Calculated properties

- Ge4C (R3m): HSE12 (remark: doubtful) theoretical smallest direct gap 0.239 eV